DFT results

When LaCu7Zn5 (Imm2) is calculated with r²SCAN, the Zn–Zn nearest-neighbor distance is 2.40 angstrom, the Cu–Cu nearest-neighbor distance is 2.46 angstrom, the closest Cu–Zn contact distance is 2.49 angstrom and the closest La–Cu contact distance is 3.12 angstrom.
When Cu6Ag (I4/mmm) is calculated with r²SCAN, the Cu–Cu nearest-neighbor distance is 2.50 angstrom and the Ag–Ag nearest-neighbor distance is 2.65 angstrom.